Simulation summary

Calculations on PbInAsSe (R3m, No. 160) with r2SCAN yield a crystal density of 5.860 g/cm3, an average nearest-neighbor distance of 2.733 Å, a length of lattice vector a of 4.355 Å, a cell parameter along the c axis of 24.64 Å and an avg. NN distance at the Pb site (4 neighbors) of 2.970 Å.
Calculations on Sr3Ta2ZrO9 (P-3m1, No. 164) with r2SCAN yield a crystal density of 7.064 g/cm3, an average nearest-neighbor distance of 2.184 Å, a length of lattice vector a of 5.759 Å, a cell parameter along the c axis of 7.040 Å and an avg. NN distance at the Zr site (6 neighbors) of 2.087 Å.
Calculations on Sn2ZrO4 (P4_2/mbc, No. 135) with HSE06 yield a crystal density of 5.332 g/cm3, an average nearest-neighbor distance of 2.109 Å, a length of lattice vector a of 8.794 Å, a cell parameter along the c axis of 6.325 Å and an avg. NN distance at the Zr site (6 neighbors) of 2.101 Å.
Calculations on In3VO4 (Imm2, No. 44) with PBEsol yield a crystal density of 5.326 g/cm3, an average nearest-neighbor distance of 1.973 Å, a length of lattice vector a of 5.737 Å, a b lattice parameter of 7.646 Å, a cell parameter along the c axis of 6.530 Å and an average distance from the In site to its first coordination shell of 2.460 Å.
Calculations on Sc6RuS2 (P-62m) with r2SCAN yield a crystal density of 4.239 g/cm3, an average nearest-neighbor distance of 2.742 Å, a length of lattice vector a of 7.259 Å, a cell parameter along the c axis of 3.734 Å and an avg. NN distance at the S site (9 neighbors) of 2.846 Å.
With r2SCAN, we obtain for Cu2CdSnSe4 (Amm2) a crystal density of 5.651 g/cm3 and an average nearest-neighbor distance of 2.453 Å. As measured, Cu2CdSnSe4 (tetragonal, I-42m) has a density of 5.77 g/cm³.
Calculations on PdNi2AuIn6 (Pm) with r2SCAN yield a crystal density of 9.495 g/cm3, an average nearest-neighbor distance of 2.707 Å, a length of lattice vector a of 5.482 Å, a b lattice parameter of 4.511 Å, a cell parameter along the c axis of 7.848 Å and a lattice angle β of the conventional cell of 90.69 degrees.
Calculations on CaTiSe3 (Pm-3m, No. 221) with r2SCAN yield a crystal density of 4.379 g/cm3, an average nearest-neighbor distance of 2.694 Å, a length of lattice vector a of 4.976 Å and an avg. NN distance at the Se site (2 neighbors) of 2.488 Å.
Calculations on BaCoCu2 (R-3m, No. 166) with r2SCAN yield a crystal density of 6.173 g/cm3, an average nearest-neighbor distance of 2.636 Å, a length of lattice vector a of 4.209 Å, a cell parameter along the c axis of 17.01 Å and an avg. NN distance at the Co site (6 neighbors) of 2.454 Å.
Calculations on Hg2Pb3SSe4 (R3m, No. 160) with HSE06 yield a crystal density of 6.654 g/cm3, an average nearest-neighbor distance of 2.757 Å, a length of lattice vector a of 4.309 Å, a cell parameter along the c axis of 63.81 Å and an avg. NN distance at the Pb site (4 neighbors) of 2.976 Å.
With r2SCAN+D3(BJ), we obtain for SnWS3Se (R3m) a crystal density of 6.334 g/cm3, an average nearest-neighbor distance of 2.518 Å, a length of lattice vector a of 3.403 Å, a cell parameter along the c axis of 37.47 Å and an avg. NN distance at the Sn site (6 neighbors) of 2.547 Å.
With PBEsol, we obtain for NbMoIr2Co4 (Cmmm) a crystal density of 13.52 g/cm3, an average nearest-neighbor distance of 2.573 Å, a length of lattice vector a of 7.277 Å, a b lattice parameter of 7.394 Å, a cell parameter along the c axis of 3.694 Å and an avg. NN distance at the Nb site (12 neighbors) of 2.612 Å.